Simulation summary

With r2SCAN ΔSCF on r2SCAN+rVV10 geometries, we obtain for an O atom (bonded to H and C, and to Al of the surface; accepting an H bond from O, donating an H bond to O) of intact adsorbed EtOH on hydroxyl-covered α-Al<sub>2</sub>O<sub>3</sub>(1-102) bearing 4.1 bridging and 4.1 terminal OH per nm² (coverage 0.82 × 10¹⁴ cm⁻²) a core-level O 1s binding energy (from the vacuum level of the adsorbate-free surface, calibrated to one measured line) of 538.28 eV, a core-level O 1s binding-energy shift (relative to the substrate's own line) of 2.46 eV, an initial-state part of the O 1s shift (relative to the substrate's own line) of 1.89 eV and a final-state (screening) part of the O 1s shift (relative to the substrate's own line) of 0.57 eV.